First-principles data

formula  space group  method  heat of formation [eV per atom]
manganese nickel tin arsenide Mn₄Ni₄SnAs₃  Pm  r2SCAN meta-GGA  -0.31